Computed values

[r²SCAN+rVV10] acetone adsorbed on amorphous SiO2 with 4.1 F per nm², 0.69 intact molecules per nm² (remark: one small patch, and a learned potential made the glass; the surface is metastable, as it has a lower form; at best metastable, as a reacted form is lower in r2SCAN+rVV10): shortest non-bonded adsorbate O to surface O distance = 2.75 Å